Calculated properties

Calculations on Ac$_{2}$Ge$_{2}$O$_{7}$ (space group No. 1) with DFT (r2SCAN) yield an electron occupation of the 6d subshell per actinium atom of 1.0, an Ac 6d-band center vs. VBM (occupied states) of -2.29 eV, an electron occupation of the 5f subshell per actinium atom of 0.4, an Ac 5f-band center vs. VBM (occupied states) of -1.79 eV, an electron occupation of the 4s subshell per germanium atom of 0.6 and a Ge 4s-band center vs. VBM (occupied states) of -6.45 eV.

With r²SCAN+rVV10, we obtain for Au$_{2}$PdTe$_{6}$ (space group No. 162) an electron occupation of the 4d subshell per palladium atom of 9.1, a Pd 4d-band center vs. E$_{F}$ (occupied states) of -3.77 eV, an electron occupation of the 5d subshell per gold atom of 9.5, an Au 5d-band center vs. E$_{F}$ (occupied states) of -4.98 eV, an electron occupation of the 5s subshell per tellurium atom of 1.9 and a Te 5s-band center vs. E$_{F}$ (occupied states) of -11.66 eV.

With DFT (r2SCAN), we obtain for CrNi$_{6}$V (space group No. 38) an electron occupation of the 3d subshell per vanadium atom of 3.9, a V 3d-band center vs. E$_{F}$ (occupied states) of -2.61 eV, an electron occupation of the 3d subshell per chromium atom of 5.1, a Cr 3d-band center vs. E$_{F}$ (occupied states) of -2.20 eV, an electron occupation of the 3d subshell per nickel atom of 8.8 and a Ni 3d-band center vs. E$_{F}$ (occupied states) of -2.29 eV.

With DFT (r2SCAN), we obtain for Ga$_{3}$Ir (space group No. 44) an electron occupation of the 5d subshell per iridium atom of 8.0, an Ir 5d-band center vs. E$_{F}$ (occupied states) of -3.45 eV, an electron occupation of the 4s subshell per gallium atom of 1.1, a Ga 4s-band center vs. E$_{F}$ (occupied states) of -6.70 eV, an electron occupation of the 4p subshell per gallium atom of 2.0 and a Ga 4p-band center vs. E$_{F}$ (occupied states) of -4.47 eV.

With DFT (r2SCAN), we obtain for Ga$_{2}$RhTi$_{5}$ (space group No. 139) an electron occupation of the 3d subshell per titanium atom of 2.9, a Ti 3d-band center vs. E$_{F}$ (occupied states) of -1.56 eV, an electron occupation of the 4d subshell per rhodium atom of 8.2, a Rh 4d-band center vs. E$_{F}$ (occupied states) of -3.55 eV, an electron occupation of the 4s subshell per gallium atom of 1.2 and a Ga 4s-band center vs. E$_{F}$ (occupied states) of -7.02 eV.

With DFT (r2SCAN), we obtain for HfIn$_{3}$Ir$_{2}$Ti$_{2}$ (space group No. 38) an electron occupation of the 5s subshell per indium atom of 1.1, an In 5s-band center vs. E$_{F}$ (occupied states) of -6.46 eV, an electron occupation of the 5p subshell per indium atom of 2.3 and an In 5p-band center vs. E$_{F}$ (occupied states) of -3.51 eV.

With DFT (r2SCAN), we obtain for Ca$_{2}$Cu$_{3}$Ga$_{4}$Ni (space group No. 115) an electron occupation of the 4p subshell per gallium atom of 2.7 and a Ga 4p-band center vs. E$_{F}$ (occupied states) of -2.68 eV.

Calculations on ordered In$_{0.75}$Ga$_{0.25}$ (space group No. 225) with DFT (r2SCAN) yield an electron occupation of the 5s subshell per indium atom of 1.3, an In 5s-band center vs. E$_{F}$ (occupied states) of -4.51 eV, an electron occupation of the 5p subshell per indium atom of 1.7, an In 5p-band center vs. E$_{F}$ (occupied states) of -3.79 eV, an electron occupation of the 4s subshell per gallium atom of 1.5 and a Ga 4s-band center vs. E$_{F}$ (occupied states) of -4.91 eV.

With r²SCAN+rVV10, we obtain for Br$_{15}$Cs$_{2}$LaO$_{3}$Ta$_{6}$ (space group No. 163) an electron occupation of the 5p subshell per cesium atom of 6.0, a Cs 5p-band center vs. VBM (occupied states) of -7.96 eV, an electron occupation of the 5d subshell per lanthanum atom of 1.1, a La 5d-band center vs. VBM (occupied states) of -3.68 eV, an electron occupation of the 4f subshell per lanthanum atom of 0.2 and a La 4f-band center vs. VBM (occupied states) of -2.95 eV.

Calculations on Al$_{3}$La$_{2}$PdPt$_{4}$ (space group No. 115) with DFT (r2SCAN) yield an electron occupation of the 5d subshell per platinum atom of 9.0, a Pt 5d-band center vs. E$_{F}$ (occupied states) of -3.81 eV, an electron occupation of the 3p subshell per aluminum atom of 2.1 and an Al 3p-band center vs. E$_{F}$ (occupied states) of -3.40 eV.

With DFT (r2SCAN), we obtain for Al$_{2}$Ca$_{3}$O$_{6}$ (space group No. 139) an electron occupation of the 3p subshell per aluminum atom of 0.7, an Al 3p-band center vs. VBM (occupied states) of -4.37 eV, an electron occupation of the 2p subshell per oxygen atom of 5.3 and an O 2p-band center vs. VBM (occupied states) of -2.87 eV.

With DFT (r2SCAN), we obtain for Sr3Ag2Sn3 (space group Cmcm) an electron occupation of the 4d subshell per silver atom of 9.8, an Ag 4d-band center vs. E$_{F}$ (occupied states) of -4.77 eV, an electron occupation of the 5s subshell per tin atom of 1.6, a Sn 5s-band center vs. E$_{F}$ (occupied states) of -7.02 eV, an electron occupation of the 5p subshell per tin atom of 3.6 and a Sn 5p-band center vs. E$_{F}$ (occupied states) of -1.63 eV.

Calculations on InS$_{6}$Ta$_{2}$ (space group No. 164) with DFT (r2SCAN) yield an electron occupation of the 5s subshell per indium atom of 1.1, an In 5s-band center vs. E$_{F}$ (occupied states) of -6.17 eV, an electron occupation of the 5p subshell per indium atom of 1.5, an electron occupation of the 5d subshell per tantalum atom of 3.5, an electron occupation of the 3p subshell per sulfur atom of 4.5 and a S 3p-band center vs. E$_{F}$ (occupied states) of -3.51 eV.

With DFT (r2SCAN), we obtain for Nb$_{3}$Si (space group No. 82) an electron occupation of the 4d subshell per niobium atom of 4.2, a Nb 4d-band center vs. E$_{F}$ (occupied states) of -2.04 eV, an electron occupation of the 3p subshell per silicon atom of 2.9 and a Si 3p-band center vs. E$_{F}$ (occupied states) of -3.37 eV.

With DFT (r2SCAN), we obtain for FePdAs6 (space group C2/m) an electron occupation of the 4p subshell per arsenic atom of 3.3 and an As 4p-band center vs. E$_{F}$ (occupied states) of -3.87 eV.

Calculations on C$_{9}$H$_{15}$NO$_{3}$ (space group No. 4) with r²SCAN+rVV10 yield an electron occupation of the 2p subshell per nitrogen atom of 3.6 and a N 2p-band center vs. VBM (occupied states) of -3.07 eV.

Calculations on CoCr$_{4}$CuS$_{8}$ (space group No. 216) with DFT (r2SCAN) yield an electron occupation of the 3d subshell per copper atom of 9.6, a Cu 3d-band center vs. E$_{F}$ (occupied states) of -2.00 eV, an electron occupation of the 3d subshell per cobalt atom of 7.4, a Co 3d-band center vs. E$_{F}$ (occupied states) of -2.61 eV, an electron occupation of the 3d subshell per chromium atom of 4.7 and a Cr 3d-band center vs. E$_{F}$ (occupied states) of -2.22 eV.

Calculations on AgGa$_{4}$In$_{3}$Sr$_{2}$ (space group No. 115) with DFT (r2SCAN) yield an electron occupation of the 4s subshell per gallium atom of 1.2, a Ga 4s-band center vs. E$_{F}$ (occupied states) of -6.32 eV, an electron occupation of the 4p subshell per gallium atom of 2.4 and a Ga 4p-band center vs. E$_{F}$ (occupied states) of -2.81 eV.

Calculations on Sr2Ni4GeP3 (space group P-4m2) with DFT (r2SCAN) yield an electron occupation of the 3p subshell per phosphorus atom of 4.1 and a P 3p-band center vs. E$_{F}$ (occupied states) of -4.00 eV.

Calculations on Pd$_{2}$YZr (space group No. 123) with DFT (r2SCAN) yield an electron occupation of the 4d subshell per yttrium atom of 2.0, an Y 4d-band center vs. E$_{F}$ (occupied states) of -2.19 eV, an electron occupation of the 4d subshell per zirconium atom of 2.9, a Zr 4d-band center vs. E$_{F}$ (occupied states) of -2.71 eV, an electron occupation of the 4d subshell per palladium atom of 9.2 and a Pd 4d-band center vs. E$_{F}$ (occupied states) of -3.68 eV.

Calculations on Ag$_{3}$Ga$_{9}$In (space group No. 12) with DFT (r2SCAN) yield an electron occupation of the 4d subshell per silver atom of 9.7, an Ag 4d-band center vs. E$_{F}$ (occupied states) of -5.53 eV, an electron occupation of the 5s subshell per indium atom of 1.5, an In 5s-band center vs. E$_{F}$ (occupied states) of -3.89 eV, an electron occupation of the 5p subshell per indium atom of 1.3 and an In 5p-band center vs. E$_{F}$ (occupied states) of -3.59 eV.

Calculations on Ca$_{3}$Ga$_{2}$Sn$_{4}$ (space group No. 12) with DFT (r2SCAN) yield an electron occupation of the 4s subshell per gallium atom of 1.3, a Ga 4s-band center vs. E$_{F}$ (occupied states) of -6.61 eV, an electron occupation of the 4p subshell per gallium atom of 2.2, a Ga 4p-band center vs. E$_{F}$ (occupied states) of -3.80 eV, an electron occupation of the 5s subshell per tin atom of 1.5 and a Sn 5s-band center vs. E$_{F}$ (occupied states) of -7.53 eV.

With DFT (r2SCAN), we obtain for AsCo$_{2}$NY (space group No. 63) an electron occupation of the 4p subshell per arsenic atom of 3.8, an As 4p-band center vs. E$_{F}$ (occupied states) of -5.04 eV, an electron occupation of the 2p subshell per nitrogen atom of 4.2 and a N 2p-band center vs. E$_{F}$ (occupied states) of -4.83 eV.

Calculations on Au$_{5}$Ga$_{4}$Sr$_{2}$ (space group No. 69) with DFT (r2SCAN) yield an electron occupation of the 5d subshell per gold atom of 9.6, an Au 5d-band center vs. E$_{F}$ (occupied states) of -5.08 eV, an electron occupation of the 4s subshell per gallium atom of 1.4, a Ga 4s-band center vs. E$_{F}$ (occupied states) of -6.57 eV, an electron occupation of the 4p subshell per gallium atom of 2.5 and a Ga 4p-band center vs. E$_{F}$ (occupied states) of -3.35 eV.

Calculations on Br$_{3}$Cs$_{2}$FPb (space group No. 71) with r²SCAN+rVV10 yield an electron occupation of the 5p subshell per cesium atom of 6.0, a Cs 5p-band center vs. VBM (occupied states) of -7.84 eV, an electron occupation of the 6s subshell per lead atom of 1.9, a Pb 6s-band center vs. VBM (occupied states) of -6.32 eV, an electron occupation of the 6p subshell per lead atom of 1.0 and a Pb 6p-band center vs. VBM (occupied states) of -3.39 eV.

With DFT (r2SCAN), we obtain for L12 In$_{3}$U an electron occupation of the 6d subshell per uranium atom of 3.0, a U 6d-band center vs. E$_{F}$ (occupied states) of -2.51 eV, an electron occupation of the 5f subshell per uranium atom of 2.9, a U 5f-band center vs. E$_{F}$ (occupied states) of -0.95 eV, an electron occupation of the 5s subshell per indium atom of 1.0 and an In 5s-band center vs. E$_{F}$ (occupied states) of -5.50 eV.

With r²SCAN+rVV10, we obtain for Ra$_{3}$SrTe$_{4}$ (space group No. 65) an electron occupation of the 5s subshell per tellurium atom of 1.9, a Te 5s-band center vs. VBM (occupied states) of -9.28 eV, an electron occupation of the 5p subshell per tellurium atom of 5.4 and a Te 5p-band center vs. VBM (occupied states) of -0.92 eV.

With r²SCAN+U, we obtain for Ce$_{2}$O$_{12}$W$_{3}$ (space group No. 15) an electron occupation of the 2p subshell per oxygen atom of 4.8 and an O 2p-band center vs. VBM (occupied states) of -4.73 eV.

Calculations on Br$_{6}$CsInTh (space group No. 163) with r²SCAN+rVV10 yield an electron occupation of the 5p subshell per cesium atom of 6.0, a Cs 5p-band center vs. VBM (occupied states) of -7.32 eV, an electron occupation of the 5s subshell per indium atom of 2.0, an In 5s-band center vs. VBM (occupied states) of -2.16 eV, an electron occupation of the 5p subshell per indium atom of 0.7 and an electron occupation of the 6d subshell per thorium atom of 2.1.

With DFT (r2SCAN), we obtain for Ba2AgIn4Ga3 (space group P-4m2) an electron occupation of the 5p subshell per indium atom of 2.2, an In 5p-band center vs. E$_{F}$ (occupied states) of -2.88 eV, an electron occupation of the 4s subshell per gallium atom of 1.2, a Ga 4s-band center vs. E$_{F}$ (occupied states) of -6.29 eV, an electron occupation of the 4p subshell per gallium atom of 2.4 and a Ga 4p-band center vs. E$_{F}$ (occupied states) of -2.78 eV.

With DFT (r2SCAN), we obtain for Pt$_{4}$SbSrZn (space group No. 148) an electron occupation of the 5d subshell per platinum atom of 9.2, a Pt 5d-band center vs. E$_{F}$ (occupied states) of -3.30 eV, an electron occupation of the 3d subshell per zinc atom of 10, a Zn 3d-band center vs. E$_{F}$ (occupied states) of -7.51 eV, an electron occupation of the 5s subshell per antimony atom of 1.7 and a Sb 5s-band center vs. E$_{F}$ (occupied states) of -10.03 eV.

With DFT (r2SCAN), we obtain for AcC$_{2}$N$_{4}$Na (space group No. 97) an electron occupation of the 2p subshell per nitrogen atom of 3.8 and a N 2p-band center vs. VBM (occupied states) of -2.85 eV.